DFT results

When the (100) MnP-type NiSi surface (Pnma) (t_film = 7.7 Å) is calculated with PET-OMat-S (machine-learned potential), the surface energy is 1.98 J m-2.

We ran PBEsol+D3(BJ) on the (010) ordered Hg0.25Zn0.75S surface (Cm) (t_film = 9.6 Å) (remark: doubtful: it includes the strain energy of another functional's geometry) and found that its surface energy is 0.70 J m-2.

We ran GGA-PBEsol on the (100) LaNi2B2C surface (I4/mmm) (t_film = 3.8 Å) and found that its surface energy is 1.96 J m-2.

We ran optB88-vdW on the (110) surface of CoRhAl2 (P4/mmm) (8.3 Å film) (remark: doubtful: it includes the strain energy of another functional's geometry) and found that its surface energy is 2.15 J m-2.